Calculated properties

low-density non-crystalline InGaZnO<sub>4</sub> (mass density 5.53 g/cm³), Zn atom (neighbours O at 1.80, 1.88 and 2.20 Å; nearest metal Zn at 2.90 Å; 2.41 Å from the defect) at an O vacancy (charge +2; the missing O was bonded to 2 Ga and 3 Zn; nearest metals Zn at 2.1 Å, Ga at 2.2 Å, Zn at 2.4 Å, Zn at 2.4 Å and Ga at 2.8 Å); r2SCAN ΔSCF (remark: not checked against measurements; a learned potential made the glass; includes a lasting rearrangement of the glass; without the cell's charged background, about 0.2 eV higher per unit of positive charge); core-level Zn 2p binding-energy shift (relative to its element's mean in the defect-free film): 0.94 eV